{"compound": "monoclinic (P21/c) HfO2 with Ti on 6.25% of the cation sites", "system": "clamped to the polar phase's (111) plane at -3% biaxial strain, in its own lowest orientation, one quasi-random Hf30Ti2O64 cell", "method": "r2SCAN+rVV10", "remark": "the monoclinic phase is strongly distorted", "effective coordination number of Ti": 5.2, "mean bond length of Ti [Å]": 1.949, "effective coordination number of Hf": 6.4, "mean bond length of Hf [Å]": 2.101, "effective coordination number of O": 3.2, "mean bond length of O [Å]": 2.094}
{"compound": "Ti-site-substituted BaTiO₃ in the perovskite structure (5 Hf per 8 f.u.)", "system": "one quasi-random cell, stress-free, space group Amm2", "method": "r2SCAN+rVV10", "remark": "not checked against measurements", "effective coordination number of Ti": 5, "largest displacement of Ti from its ideal site [Å]": 0.19, "mean bond length of Hf [Å]": 2.075, "shortest bond of Hf [Å]": 2.030, "effective coordination number of Hf": 6, "largest displacement of Hf from its ideal site [Å]": 0.04}
{"compound": "perovskite-type CaTiO₃", "system": "(110) thin film at a biaxial misfit strain of -2%, Pnma symmetry", "method": "r2SCAN+rVV10", "remark": "not checked against measurements", "effective coordination number of Ti": 6, "largest displacement of Ti from its ideal site [Å]": 0.00, "largest displacement of O from its ideal site [Å]": 0.45}
{"compound": "Ti-site-substituted SrTiO₃ in the perovskite structure (1 Hf per 8 f.u.)", "system": "stress-free, space group R3", "method": "r2SCAN+rVV10", "remark": "not checked against measurements", "effective coordination number of Ti": 5.8, "largest displacement of Ti from its ideal site [Å]": 0.12, "mean bond length of Hf [Å]": 2.045, "shortest bond of Hf [Å]": 2.035, "effective coordination number of Hf": 6, "largest displacement of Hf from its ideal site [Å]": 0.03}